Simulation summary

compound & symmetry & case & method & remark & result \\
\hline
elemental silicon & - & point defect Ag_{i} & r2SCAN with HSE06 band edges & a lower state may be missing & maximum stable charge state, q_max 1 e; lowest charge state that is stable 0.00 e \\
gas-phase reaction RhCl(PF3)2 → Rh(PF3)2 + Cl & - & - & a collision-limit estimate on CCSD(T)//PBE0-D3(BJ) & not checked against measurements & upper-bound log10 k(p→∞) at 200 °C, with k in s⁻¹ -23.0; upper-bound log10 k(p→∞) at 300 °C, with k in s⁻¹ -16.0; upper-bound log10 k(p→∞) at 400 °C, with k in s⁻¹ -11.0 \\
monoclinic zirconium(IV) oxide & No. 14 & point defect B_{Zr}, -1 charge state, B relaxes to an interstitial-like position next to the vacated site & DFT (r2SCAN) & - & B off-centering distance d_off 1.29 angstrom \\
the reaction Al(N(CH3)2)(Me-amd)* → Al(N(CH3)2)* + Me-amd* on Al/Rh-terminated RhAl(110) & - & Me-amd: N,N'-dimethylacetamidinate & r2SCAN+rVV10//rev-vdW-DF2 & this method puts whole depositions too far uphill & energy of reaction with all species adsorbed separately 0.54 eV \\